Ba3Al2N4 (Pnna) was studied in r2SCAN, of the electrons alone, at long wavelengths, where its n equals 2.441 and its birefringence Δn equals 0.059.
Within r2SCAN, of the electrons alone, Y₂C₃N₆ (No. 12) is found to have a n of 1.862 and a birefringence Δn of 0.606.